Calculated properties

Calculations on tetragonal aluminium thiophosphate (I-4, #82) with MN12-SX yield a calculated bandgap of 3.7 eV. With WC, we obtain for C49 titanium disilicide (Cmcm, #63) (+2% (100) biaxial strain, out-of-plane dimension fixed) a calculated bandgap of 0.0 eV. Experimentally, unstrained TiSi2 (C49, Cmcm) has a band gap of 0 eV (metallic, no gap). Calculations on CdHg2TeSSe (P21) with optB88-vdW yield a calculated bandgap of 0.0 eV. Calculations on rhombohedral RbInO$_2$ (R-3m, #166) (under uniaxial strain of -1.5% in the [0001] direction) with r²SCAN yield a calculated bandgap of 2.8 eV.